Within DFT (r2SCAN), PdSn in Pnma (+1.5% uniaxial strain along [100]) is found to have a distance from tin to the furthest atom in its first coordination sphere of 2.821 Å and an avg. transverse strain εT of -0.656 %. Within hybrid DFT (HSE06), ordered Mg0.25Cd0.25Hg0.5Te in P3m1, No. 156 is found to have a lattice parameter a of 4.624 Å, a unit cell dimension c of 15.11 Å, a theoretical density of 6.221 g/cm3 and an average nearest-neighbor distance ⟨dNN⟩ of 2.826 Å. CCl2F2 in Fdd2, No. 43 (at 4 GPa) was studied in rev-vdW-DF2, where its average volume per atom equals 15.7 Å³ per atom. Within DFT (PBEsol), ordered ZnS0.25Se0.5Te0.25 in C222, No. 21 is found to have an electron effective mass m* of 0.10 mₑ.